First-principles data

## substitutional defect O_Se in an unsupported GaSe sheet one monolayer thick
HSE06 hybrid DFT results
q at E_F = E_VBM + E_g/2: 0.00 e
unique stable charge state: 0.00 e

## interstitial C near SiO2 on the (0001) and (000-1) faces of 4H-SiC, 0.7 Å into the 4H-SiC from interface 2, the C face, (000-1), of 4H-SiC against SiO2, bonded to 1 C + 3 Si at charge +2, bonded to 1 C + 1 H + 2 Si at charge -2
HSE06 hybrid DFT results
remark: one site in one model; this method missed its lab check
Fermi level above the amorphous SiO2 VBM at which charge states +1 and 0 have equal formation energy: 3.54 eV
(+1/0) charge transition level below the CBM of amorphous SiO2: 3.94 eV

## Co at the Σ11 [1-10] symmetric tilt grain boundary with (332) boundary plane in fcc Cu, substituted for Cu, areal solute concentration 3.34 atoms/nm²
PBEsol + Landauer transport results
remark: the same calculation in r2SCAN missed its lab check on pure metals' clean boundaries; the solute hardly binds there; the solute's site lies off the boundary plane; what a magnetic solute adds depends strongly on the functional; may not be converged
spin-up areal resistance: 0.400 fΩ m²
spin-resolved specific resistance (spin down): 0.992 fΩ m²

## thermal Ru ALD on Ru(0001) with the precursor Ru(cod)(CO)3 followed by O2 as the first co-reactant and CH3OH as the second, doses: 10 Pa for 2 s then 100 Pa for 10 s then 100 Pa for 10 s, with 5 s purges, cod: 1,5-cyclooctadiene
a mean-field microkinetic model on RPBE//rev-vdW-DF2 (worse than guessing on published processes) results
remark: this model missed its lab check; the model has no sink for the precursor's carbon, so any that stays limits growth; no growth of Ru, with solid RuO2 favoured; that may be false, as this functional puts deposition too far uphill
net Ru growth per cycle at 100 °C: 0.00 atoms/nm²

## cubic BAs (F-43m), Ge replacing As, in the q = -1 charge state
HSE06 hybrid DFT results
distance between Ge and its 4 nearest B neighbours: 2.07 Å
k_stretch(Ge–B) for the 4 nearest B atoms: 9.3 eV/Å²

## first transition state in the aqueous cleavage of the Si-O bond of Si(OH)3-OB(OH)3⁻ (a cluster model of borosilicate glass) by water (helped by H3PO4), 3 further explicit waters, etchant at 1 mol/L, associative path; at this point: Si-O forms and H transfer
ωB97M-V/SMD//B3LYP-D4 results
Wiberg bond index of the Si–O bond to the leaving group: 0.54
intrinsic atomic orbital partial charge on the central silicon atom: 1.90 e
net atomic charge of the leaving O from IAO population analysis: -0.75 e
bond order (Wiberg) of the nascent Si–O bond: 0.24

## TiO2 in its rutile form, (001) film, +2% epitaxial strain, I-4 structure
r2SCAN+rVV10 results
remark: not checked against measurements; its symmetry isn't settled
energy cost of straining the stress-free cell: 27.1 meV per formula unit
average in-plane stress (tensile positive): 6.3 GPa

## a-Ga-Zn-O (Ga:Zn = 1:5) containing an O_i defect, site forming a peroxide in charge state 0, one O bonded to Ga (1.94 Å) and two Zn (2.05 and 2.23 Å), the other to two Zn (1.97 and 2.14 Å)
DD-PBE0 results
remark: a learned potential made the glass; not checked against measurements, and a related check on crystals missed; one site in one model
transition level ε(0/2-) measured down from the CBM: 1.56 eV
transition level ε(0/2-) measured from the VBM: 2.03 eV

## H–K pair (neutral atoms, isolated), state: lowest found, energy reference: free atoms
scalar-relativistic Hartree-Fock results
remark: not checked against measurements
interaction energy at a separation of 0.05 Å: 3926.3 eV
interaction energy at a separation of 0.07 Å: 2517.3 eV
interaction energy at a separation of 0.1 Å: 1509.0 eV
interaction energy at a separation of 0.125 Å: 1069.6 eV
interaction energy at a separation of 0.15 Å: 797.9 eV
interaction energy at a separation of 0.2 Å: 495.2 eV

## sulfur adatom on amorphous Al2O3 with a surface OH density of 7.2 per nm², coverage 0.90 per nm², reacted: SOH (with OH from the surface, on Al)
ωB97M-V//r2SCAN+rVV10 results
remark: not checked against measurements; one small patch, and a learned potential made the glass; the surface is metastable, as it has a lower form; other products may be lower
reactive adsorption energy E_ads vs. gas-phase adsorbate (more negative = stronger binding): -1.51 eV

## dissociative electron attachment to gas-phase HfClBr yielding HfCl⁻ + Br
B2GP-PLYP-D3(BJ)//ωB97X-D3(BJ) results
remark: not checked against measurements
thermochemical onset at 0 K: 4.24 eV

## beta-Si3N4, Cr replacing Si, lowest-energy configuration for each charge state
DD-r2SCAN results
remark: not checked against measurements
relaxation volume for q = -2, E_F at the VBM: 11.6 Å³
trace of the relaxation volume tensor for q = -2, E_F at the CBM: 7.1 Å³

## (2×2)-O_fcc/Ir(111) at θ_O = 0.25, O atom (bonded to O, and to Ir of the surface) of intact adsorbed O2, adsorbed at a surface density of 0.98 × 10¹⁴ per cm²
RPBE ΔSCF on r2SCAN+rVV10 geometries results
O 1s core-electron binding energy (CEBE) from E_F on a scale anchored to one measured line: 530.72 eV

## orthorhombic (Pca2_1) Hf0.5Zr0.5O2(001) ferroelectric capacitor with Ti-terminated TiN(111) electrodes at zero bias, 8 cation planes thick, ordered alloy, rock-salt TiN strained to fit the film, abrupt single-domain model, polarization counted from cubic fluorite, with 1/2 O removed for each outermost cation at its top interface, polarized toward the top interface, at the interface that the polarization points away from
r2SCAN+rVV10 results
remark: not checked against measurements; the film became distorted at an interface
areal density of Hf(film)–Ti(electrode) contacts: 12.6 per nm²
shortest Hf(film)–Ti(electrode) distance: 2.92 Å
average Hf–Ti contact length (Hf in the film, Ti in the electrode): 3.39 Å

## the reaction MoCl4* → MoCl3* + Cl* on Mo/N-terminated β-Mo2N(001)
harmonic transition-state theory on r2SCAN+rVV10//rev-vdW-DF2 results
remark: the same calculation in rev-vdW-DF2 missed its lab check on barriers; it probably has a faster way to split
log10 of the reverse rate constant in s⁻¹ at 300 °C, per site at unit coverages: 8.6
log10 of the reaction probability per incident gas molecule at 300 °C: 0.0

## MoOBr/Mo(111)
RPBE//rev-vdW-DF2 results
remark: the same calculation in rev-vdW-DF2 missed its lab check
ΔE_ads (negative for stable adsorption): -5.60 eV
formation energy (reference phases: Mo(s), HBr(g), H2O(g), H2(g)): -2.92 eV

## gas-phase reaction Ni(dmap)2 → Ni(dmap) + dmap, dmap: 1-dimethylamino-2-propoxo
PBE0-D3(BJ) results
remark: not checked against measurements; a ground state's spin is unsure
bond-breaking enthalpy at 298 K: 412.3 kJ mol⁻¹
entropy of reaction at 298 K and 1 bar: 247 J/(mol K)

## amorphous In-Ga-Zn oxide (In:Ga:Zn = 3:1:1), O atom (of a hydroxyl; neighbours Zn at 2.11 Å (which has 4 O), In at 2.26 Å (6 O), In at 2.28 Å (5 O); H at 0.977 Å; 0.98 Å from the defect) at interstitial H (charge +1; as a hydroxyl; nearest metals In at 2.6 Å, In at 2.7 Å, Zn at 2.9 Å, In at 2.9 Å and In at 3.1 Å)
r2SCAN with a full core hole results
remark: such values missed their lab check; a learned potential made the glass
ΔE_onset (O K-edge XAS, relative to the same atom without the defect): 2.22 eV
O K-edge NEXAFS centroid shift referenced to the same atom without the defect: 0.96 eV

## amorphous indium-zinc oxide (2:1 In:Zn), O atom (bonded to 5 In at 2.22 to 2.62 Å), defect-free quenched configuration #1
HSE06 on r2SCAN geometries results
remark: such values missed their lab check; a learned potential made the glass
¹⁷O quadrupolar coupling constant C_Q: -1.06 MHz

## w-Al0.75Sc0.25N with Be at 6.25% of the metal sites and charge-balancing vacancies at 2.08% of the N sites, 0 GPa, Al33Sc12Be3N47 quasirandom supercell, single configuration
HSE06 hybrid DFT results
κ_⊥ (static, perpendicular to c, fixed strain): 9.30
static relative permittivity ε_r along c at constant strain: 11.61

## TaSi2 (P6222), Ni migration by the vacancy mechanism, on Ta's site, paired with a vacancy of Ta
r2SCAN meta-GGA results
remark: this method missed its lab check; an upper bound
activation energy of diffusion at a fixed vacancy concentration: 5.13 eV

## the aqueous equilibrium [VO(OH)2(H2O)2] ⇌ [VO(OH)3(H2O)]⁻ + H⁺
ωB97M-V/SMD//B3LYP-D4 with 12 explicit outer waters results
remark: this method missed its lab check; the method's mean absolute error on like measurements is 1.6 log units
acid dissociation exponent at 25 °C: 6.9
Δ_rG° at 25 °C: 39.5 kJ mol⁻¹

## CH3CH(CH3)NH* → CH3CH(CH3)N* + H* on the Si-terminated CoSi2(111) surface
harmonic transition-state theory on RPBE//rev-vdW-DF2 results
log10(k_1/s⁻¹), forward step, T = 200 °C: -1.0
log10(k_1/s⁻¹), forward step, T = 300 °C: 1.5
log10(k_1/s⁻¹), forward step, T = 400 °C: 3.3
log10 of the reverse rate constant in s⁻¹ at 300 °C, per site at unit coverages: 6.5

## clean W(110), reaction Hf(MeCp)2Me(OMe) → C14H19HfO* + H* (by C-H scission; Hf(MeCp)2Me(OMe) = methoxo(methyl)bis(methylcyclopentadienyl)hafnium) at a full inhibitor layer of butanal (bound by butanal → C4H7O* + ½ H2; 4.0 per nm²), 1.48 nm² of surface per supercell
r2SCAN+rVV10 results
transition-state Bader charge of the reacting W atom: 0.16 e
transition-state Bader charge of the reacting C atom: 0.76 e
transition-state Bader charge of the reacting H atom: -0.33 e